DFT results

PBEsol gives MgZnGeSiO6 in Cc (remark: doubtful) a hole conductivity effective mass (directional harmonic mean) of 3.737 mₑ. HSE06 gives Cd4O2SeS in I-4 a hole conductivity effective mass (directional harmonic mean) of 0.361 mₑ and an enthalpy of mixing ΔH_mix from the I-42d end members Cd2OS and Cd2OSe of 2.799 meV per atom. r2SCAN+D3(BJ) predicts that a free-standing 2D crystal of zirconium disulphide in R-3m (2 ML) has a hole conductivity effective mass (directional harmonic mean) of 0.286 mₑ. r2SCAN+D3(BJ) predicts that RhTeBr in P21/m (remark: doubtful) has a hole conductivity effective mass (directional harmonic mean) of 0.762 mₑ.